- orthorhombic CuSn2As3 [No. 36]: r²SCAN+rVV10 calculated bandgap 0.00 eV
- LiCd12Zn3HTe15 [R3m]: HSEsol magnetic moment 0.00 μ_B/atom
- monoclinic K2Ba6CuTa3Nb6O30 [No. 10]: r²SCAN mass density 5.76 g/cm³, energy relative to the most stable decomposition products 33 meV atom⁻¹, E_coh 6.47 eV per atom
- hexagonal TaSe2 [No. 190]: r²SCAN+D4 sliding barrier ΔE_slide 0.14 meV Å⁻², interlayer sliding barrier (at the harder gap if there are two) 0.14 meV Å⁻²
- orthorhombic Ta2WC3(001) surface [No. 71]: r²SCAN work function φ 3.92 eV
- tetragonal PbCeGe2O8 [No. 82]: r²SCAN K0 161 GPa
- monoclinic LuMo(PO4)3 [No. 14]: HSE06 calculated bandgap 2.98 eV
- LiAgZn2Si2O6(OH)2 [P1]: HSE06 calculated smallest valence-to-conduction band separation at the same k-point 3.86 eV
- Ba2CaTeO6 [Fm-3m]: r²SCAN Eb (hydrogenic donor) 35.88 meV, orbit radius of a donor electron in the hydrogenic model 11.8 Å, ε_static (point-charge screening) 17.1
- hexagonal LiMgB3C3 [No. 182]: r²SCAN+rVV10 heat of formation -0.28 eV per atom
- BiVWO7 [P21], (001) surface: band alignment in G0W0 (on r²SCAN's bands) G₀W₀ ionisation potential (IP) 9.73 eV, G0W0 electron affinity of the most stable surface 6.79 eV
- trigonal Sm6Ge2OsS14 [No. 143]: r²SCAN atomic volume 21.8 Å³ per atom
- monoclinic Cu2Si3O7 [No. 11]: r²SCAN+U+rVV10 magnetic moment 0.00 μ_B/atom
- tetragonal BaSrAlTaO6(210) surface [No. 129]: r²SCAN surface energy γ 1.26 J m-2
- BaLaWReN6 [R3]: r²SCAN calculated bandgap 0.93 eV
- orthorhombic Mg2GaPN4 [No. 31]: HSE06 calculated smallest valence-to-conduction band separation at the same k-point 4.09 eV, calculated band-gap energy (incl. SOC) 4.09 eV